compound; case; theory; remark; ΔE_rxn for the ligand-uptake step [eV]
fluorinated β-Ga2O3(010), θ(F) = 11.6 nm⁻²; reaction Ga(OH)* + F* + H2O(g) → Ga(OH)2* + HF(g) at a top Ga atom (originally bonded to 3 F and 2 O), lateral cell area of 1.37 nm²; HSE06-D3(BJ)//r²SCAN+rVV10; "not checked against measurements; the surface is metastable, as it has a lower form"; -0.09